Calculated properties

With DFT (r2SCAN), we obtain for an O atom (bonded to 2 Ga and 2 Zn; 3.62 Å from the defect) at interstitial H (charge -1; as H on metal; nearest metals Zn at 1.7 Å, In at 2.1 Å, Zn at 2.9 Å, Ga at 3.0 Å and In at 3.2 Å) in amorphous-phase InGaZnO4 (remark: such values missed their lab check; a learned potential made the glass; usually not the lowest form at this charge; includes a lasting rearrangement of the glass) a nuclear quadrupole coupling constant C_Q of ¹⁷O of 2.54 MHz and a quadrupolar asymmetry parameter ηQ of 0.43.